WMoIrNi [Pmmm]
functional: SevenNet-l3i5 (machine-learned potential)
lowest Γ-point phonon frequency excluding acoustic modes (imaginary reported as negative): 87.70 cm^-1